Within r²SCAN+rVV10, a surface Al atom (bonded to 4 O, and to C of the adsorbate; 0.9 Å below the adsorbate-free surface's top heavy atom) beside reacted AlMe3 (split into C2H6Al (on Al and O) and CH3 (on Al)) on bare amorphous Al2O3 (coverage 0.90 per nm²) (remark: one small patch, and a learned potential made the glass; other products may be lower) is found to have a smallest bonded Al–O distance of 1.84 Å, an Al-O bond length (max) of 1.95 Å and a bond length between surface Al and adsorbate C of 1.99 Å. Within r²SCAN+rVV10, an Al atom (in C9H23Al2O2; bonded to 2 O and 2 C) of the adsorbed product of the step O-SiMe3* + [AlMe2(OiPr)]2 → O-Al2Me3(OiPr)2* + SiMe4 (earlier: SiMe3(NMe2) binds at O-H and loses NMe2 as HNMe2) on SiO₂(101) (α-cristobalite, single SiOH: 4.9 nm⁻²) (areal coverage of 0.61 per square nanometer) (remark: the product may have lower forms) is found to have a smallest bonded Al–O distance of 1.85 Å, an Al-O bond length (max) of 1.86 Å, a smallest bonded Al–C distance of 1.95 Å, an Al-C bond length (max) of 1.96 Å and a height h above the top non-H atom of the adsorbate-free slab of 2.7 Å.